Compound & Space group & Theory & Remark & Result \\
\hline
ScAuS2 & R3m & MACE-MPA-0 (machine-learned potential) & - & Hill shear modulus 19.91 GPa; aggregate Young's modulus Y (VRH) 55.43 GPa; elastic constant C11 104.7 GPa; elastic constant C12 65.50 GPa; elastic constant C13 69.98 GPa; elastic constant C33 169.1 GPa \\
Cs2CaMgAs2 & P-4m2 & PET-OMat-S (machine-learned potential) & - & Hill shear modulus 11.74 GPa; aggregate Young's modulus Y (VRH) 29.17 GPa; elastic constant C11 42.99 GPa; elastic constant C12 13.70 GPa; elastic constant C13 11.22 GPa; elastic constant C33 21.72 GPa \\
Cs2SrFeO6 & Fm-3m & PET-OMat-S (machine-learned potential) & not the ground state & Hill shear modulus 28.06 GPa; aggregate Young's modulus Y (VRH) 72.69 GPa; elastic constant C11 102.4 GPa; elastic constant C12 37.46 GPa; elastic constant C44 25.46 GPa; ν_VRH 0.295 \\
In5N3As2 & C2 & DFT-PBEsol & - & Hill shear modulus 36.91 GPa; aggregate Young's modulus Y (VRH) 97.70 GPa; ν_VRH 0.324; estimated Vickers hardness (empirical correlation) 5.573 GPa; polycrystalline P-wave velocity 4.671 km/s; transverse wave speed c_T in a polycrystalline solid 2.386 km/s \\